At the GGA-PBE level, ZrTiV2Si8 in C222, #21 shows a density of states within about 0.4 eV of the Fermi level of 0.353 states/eV per atom and an energy of mixing from TiVSi4 and ZrVSi4 in the F222 structure of 3.723 meV/atom.

According to GGA-PBE, a Li_Cu center in orthorhombic lanthanum copper oxide (1 out of 4) has a lattice constant a of 5.329 Å, a lattice constant b of 13.12 Å, a lattice constant c of 5.499 Å, a mean distance from the doped site to its 4 nearest neighbours of 1.969 Å and a change in volume per atom of -1.910 %.

At the LDA level, the IrPtGe2 (010) surface in Pmc2_1, #26 (18.8 Å thick layer) shows a density of states within about 0.2 eV of the Fermi level of 0.205 states/eV per atom.

At the r2SCAN+D3(BJ) level, a sheet of BiSbSeTe2 in P2/m (1 layer) shows an ionization potential of 5.3 eV.

At the GGA-PBEsol level, the (010) surface of AlBN2 in Cm (8.2 Å film) shows an electron affinity of 2.8 eV.

According to r²SCAN, the D019 Fe3Ga (0001) surface (4.1 Å thick layer) has a density of states within about 0.2 eV of the Fermi level of 0.829 states/eV per atom, a spin polarisation near the Fermi level of -54.24 % and a largest spin moment on one atom of 2.770 μB.

According to rev-vdW-DF2, a nanosheet of C (carbon) in R-3m, #166 (number of layers: 4) has a cleavage energy of 0.4 J/m².

According to LDA, a neutral Te vacancy (site 2 of 3) in MoVSTe3 in P3m1 (24-atom cell, from the pure elements) (remark: doubtful: it includes the strain energy of another functional's geometry) has a defect formation energy of 1.0 eV.

At the GGA-PBEsol level, the (110) face of CrTaO4 (chromium(III) tantalate) in I4_1md, #109 (4.7 Å thick layer) shows an electron affinity of 5.0 eV.

According to SCAN, the Pb3Sn2Se2Te3 (010) surface in Imm2, #44 (12.5 Å thick layer) has an ionization potential of 4.2 eV.

According to LDA, Y9ScIn2N12 in C2/m, #12 (remark: doubtful: it includes the strain energy of another functional's geometry) has an energy of mixing from Y3ScN4 and Y3InN4 in the R-3m structure of 8.827 meV/atom.

At the GGA-PBE level, Sn3Si in P-4m2 shows a density of 4.964 g/cm³, a mean distance to the nearest neighbour of 2.716 Å, a mean distance from Si to its 4 nearest neighbours of 2.676 Å and a mean distance from Sn to its 4 nearest neighbours of 2.782 Å.

According to PBE0@PBE, Na2O (sodium monoxide) in Fm-3m, #225 has a calculated band gap of 4.2 eV.

At the SevenNet-l3i5 (machine-learned potential) level, a neutral O vacancy in delafossite AgAlO2 in R-3m (28-atom cell, from the pure elements) shows a defect formation energy of 4.0 eV.

At the r²SCAN level, a neutral Vac_Sn center (next to 1 S and 5 Se) in Zr2Sn2S3Se5 in P1, #1 (supercell size: 24 atoms) shows a calculated gap between filled and empty levels of 0.068 eV.

At the MACE-MPA-0 (machine-learned potential) level, the (001) surface of CuSe2 in Pa-3 (6.0 Å film) shows a surface energy of 0.1 J/m².